First-principles data

Task: estimate the r2SCAN meta-GGA result for a Ga atom (neighbours O at 1.90, 1.94, 1.96 and 1.97 Å; nearest metal In at 2.94 Å; 1.96 Å from the defect) at an O vacancy with one H 2.8 Å away (charge 0; as H on metal; the missing O was bonded to 1 In, 1 Ga and 2 Zn; the metals nearest to the vacant site are Ga at 2.0 Å, In at 2.0 Å, Zn at 2.2 Å, Zn at 2.5 Å and In at 3.6 Å) in amorphous oxide with a metal composition of In:Ga:Zn = 3:2:1 (remark: a learned potential made the glass; it may ionize in a larger cell; this form is never the stable one in HSE06).
Answer: s-channel spin population in the atom's projector augmented-wave sphere 0.040 electrons, atomic p spin population (PAW sphere) 0.038 electrons and l = 2 spin population in the atom's PAW augmentation sphere 0.012 electrons

Task: estimate the PBEsol on HSE06 geometries result for a Zr-on-Hf substitution paired with an Y-on-Hf substitution (Zr_Hf–Y_Hf) in monoclinic HfO2 (charge +1, spin 1, about C1 symmetry, nucleus: Y with 7 O at 2.16 to 2.37 Å, part of the defect, 2.37 Å from the atom with the most spin).
Answer: spin-up minus spin-down electron count in the atom's Voronoi cell -0.004 electrons

Q: What does r2SCAN meta-GGA give for an In atom (bonded to 4 O at 2.00 to 2.15 Å) in a-InZnO (In:Zn = 2:1) (melt-quench model no. 7, without defects) (remark: such values missed their lab check, which had only other elements; a learned potential made the glass; the sign means little, as η is near 1)?
A: The C_Q(¹¹⁵In) is -249 MHz and the electric-field-gradient (EFG) asymmetry η is 0.91.

Task: estimate the binary-encounter-Bethe (BEB) theory on G0W0 levels//ωB97X-D3(BJ) result for gaseous TiCl2Br2 (name: dibromodichlorotitanium) (remark: not checked against measurements).
Answer: maximum total EI cross section 18.2 Å² and peak position of the electron-impact ionization cross section 66 eV